When tetragonal Zn₄Ni [I4/mmm, tetragonal] is calculated with DFT (PBEsol), the enthalpy of formation is 0.1 eV atom⁻¹. When cubic Ni₂LaCaS₆ [Fm-3m, cubic] is calculated with revPBE (remark: doubtful: it includes the strain energy of another functional's geometry), the enthalpy of formation is -0.7 eV atom⁻¹. When BiVC2 [R3m] is calculated with PBE+D3(BJ), the enthalpy of formation is 0.9 eV atom⁻¹. When orthorhombic MoTaV₂Si₄ [Pmm2, orthorhombic] is calculated with AM05 (remark: doubtful: it includes the strain energy of another functional's geometry), the enthalpy of formation is -0.4 eV atom⁻¹. We ran DFT (PBE) on Tb5MnBi3 [P63/mcm] and found that its enthalpy of formation is -0.5 eV atom⁻¹. We ran revPBE on hexagonal TaC [P6₃/mmc, hexagonal] and found that its enthalpy of formation is -0.5 eV atom⁻¹. Experimentally, TaC (cubic, Fm-3m) has a formation enthalpy of -142.7 kJ/mol (298 K). When tetragonal Ti₂PbSrO₆ [P4mm, tetragonal] is calculated with DFT (PBE), the enthalpy of formation is -2.7 eV atom⁻¹. When tetragonal AlLaMgO₄ [I4mm, tetragonal] is calculated with TPSS (remark: doubtful: it includes the strain energy of another functional's geometry), the enthalpy of formation is -2.5 eV atom⁻¹. We ran DFT (PBEsol) on tetragonal SnHfPb₂O₆ [P4/mmm, tetragonal] and found that its enthalpy of formation is -2.0 eV atom⁻¹. When tetragonal AlMg₂Sr [P4/mmm, tetragonal] is calculated with PET-MAD-S 1.6 (machine-learned potential), the enthalpy of formation is 0.0 eV atom⁻¹. When trigonal Ge₃P₄ [P31c, trigonal] is calculated with DFT (PBEsol), the enthalpy of formation is 0.1 eV atom⁻¹. We ran SCAN on tetragonal CaF₂ [P4/mmm, tetragonal] (remark: doubtful: it includes the strain energy of another functional's geometry) and found that its enthalpy of formation is -4.0 eV atom⁻¹. In the lab, CaF2 (Fm-3m) shows a formation enthalpy of -1228 kJ/mol (298 K). We ran PET-MAD-S 1.6 (machine-learned potential) on triclinic Al₂ZnP₂I₂ [P1, triclinic] and found that its enthalpy of formation is -0.5 eV atom⁻¹. When orthorhombic PbSnGe₂ [Pmm2, orthorhombic] is calculated with MACE-MPA-0 (machine-learned potential), the enthalpy of formation is 0.2 eV atom⁻¹. When hexagonal Y₂Ca₂CAs₂ [P-6m2, hexagonal] is calculated with AM05 (remark: doubtful: it includes the strain energy of another functional's geometry), the enthalpy of formation is -0.6 eV atom⁻¹. When W3Ag [P2/m] is calculated with DFT (PBE), the enthalpy of formation is 0.5 eV atom⁻¹.